Computed values

Task: estimate the r2SCAN-D4//ωB97X-D3(BJ) result for the product complex of the gas-phase abstraction NiCl2 + SiH3 → NiCl + SiH3Cl (doublet) (remark: not checked against measurements).
Answer: enthalpy at 298 K relative to the separated reactants -195.1 kJ/mol

Task: estimate the r2SCAN-D4//ωB97X-D3(BJ) result for the reactant complex of the gas-phase ligand exchange RuF5 + Zn(C2H5)2 → Ru(C2H5)F4 + Zn(C2H5)F (quartet) (remark: not checked against measurements; spin-contaminated).
Answer: enthalpy at 298 K relative to the separated reactants -173.5 kJ/mol

Task: estimate the PW6B95-D3(BJ)//ωB97X-D3(BJ) result for the reactant complex of the gas-phase reaction Ru(C6H6)(chd) + Si(O)(OSiH3)3 → Ru(cyclo[CH2CHCHCHCHCH])(C6H6) + Si(OH)(OSiH3)3 (doublet; second reactant: a molecular model of a non-bridging oxygen, which is an Si-O radical; surface modeled: silica; chd: 1,3-cyclohexadiene) (remark: not checked against measurements).
Answer: enthalpy at 298 K relative to the separated reactants -202.3 kJ/mol